First-principles data

- 4H-tin disulfide (P6_3mc, hexagonal): r2SCAN+rVV10 computed smallest direct gap 1.852 eV; vs experiment: SnS2 (CdI2 type, P-3m1): smallest direct gap = 2.88 eV (single crystal, forbidden direct transitions, optical absorption)